Calculated properties

Zr₂NbCuZn₂ intermetallic (P4/mmm)
functional: PBEsol with the coupling to phonons
Sommerfeld constant γ: 16.89 mJ/(mol K²)

ZnLaSbO (P4/nmm), temperature: 300
functional: Boltzmann equation in PET-MAD (on a structure that the potential relaxed and DFT didn't)
orientationally averaged κph at T = 300 K from the BTE with MLIP force constants: 2.80 W/mK
κph at 300 K along the most thermally conductive direction, from the BTE using a machine learning potential (MLP): 3.70 W/mK
phonon thermal conductivity κph in the direction where it is lowest, from the Boltzmann equation with an ML potential at 300 K: 1.20 W/mK
κph anisotropy ratio (max/min, 300 K, MLFF + BTE): 3.15
mean lattice contribution to the thermal conductivity at 300 K with all elements monoisotopic (Boltzmann equation, machine-learnt potential): 2.80 W/mK
average phonon linewidth-to-frequency ratio at 300 K from the Boltzmann transport equation with a machine-learned interatomic potential: 2.8 %

Ba₈Pt₃ intermetallic (R-3)
functional: r2SCAN, from the optical spectrum
conduction-electron plasma energy: 1.26 eV

K₃AuO (potassium auride oxide) (Pm-3m)
functional: r2SCAN+rVV10
ρ_calc: 3.95 g/cm³
energy relative to competing phases: 31 meV/atom
energy of cohesion: 2.69 eV/atom